Simulation summary

a-InGaZnO4 at a low density of 4.75 g/cm³, O atom (bonded to 2 In and 1 Ga; to 2 In and 2 Ga without the defect; 2.81 Å from the defect) at an O vacancy (charge +2; the missing O was bonded to 1 In, 1 Ga and 1 Zn; nearest metals In at 2.4 Å, Zn at 2.5 Å, Ga at 3.0 Å, Ga at 3.4 Å and Zn at 3.8 Å); LAK on r2SCAN geometries (remark: such values missed their lab check; a learned potential made the glass; includes a lasting rearrangement of the glass); ¹⁷O quadrupolar coupling constant C_Q: 4.17 MHz